DFT results

CoSn4 [I41/acd], (001) surface, 5.8 Å film by DFT-LDA => work function Φ 4.5 eV
LaIrAl2 [R3m], (11-20) surface, 4.4 Å film by DFT-LDA => work function Φ 3.1 eV
MnCo2Al, (110) thin film, about 10 Å thick, with tin in place of the outermost aluminum by HSE06 hybrid DFT (remark: doubtful) => work function Φ 4.4 eV
Zr4NbPd3, (110) thin film, about 7 Å thick, with platinum in place of the outermost palladium by mBEEF => work function Φ 4.0 eV
NiAl2 [I4/mmm], (100) surface, 4.0 Å film by mBEEF => work function Φ 4.5 eV
MoRu2, (0001) thin film, about 13 Å thick, with iron in place of the outermost ruthenium by DFT-LDA => work function Φ 4.7 eV
(11-20)-oriented Zr4CN3 surface [P-3m1], slab thickness = 6.4 Å by DFT (PBEsol) => work function Φ 3.6 eV
NbWS3Se, Bi atom occupying a Se lattice site in a sheet, site fraction 1/6 by HSEsol+SOC (remark: doubtful) => work function Φ 6.0 eV
TaNbAgS4, neutral Nb-site vacancy in a sheet, calculated in a cell of 28 atoms by optB88-vdW (remark: doubtful) => work function Φ 6.1 eV
(1 0 1)-oriented MgSc4Al5 surface [P4/mmm], slab thickness = 12.5 Å by HSE06 hybrid DFT => work function Φ 3.7 eV
Ba4Zn2In [R-3m], (10-11) surface, 4.9 Å film by r²SCAN+SOC => work function Φ 2.0 eV
HfPtPb, (110) thin film, about 11 Å thick, with tin in place of the outermost lead by HSE06 hybrid DFT (remark: doubtful: this k-mesh is coarse for a metal) => work function Φ 4.4 eV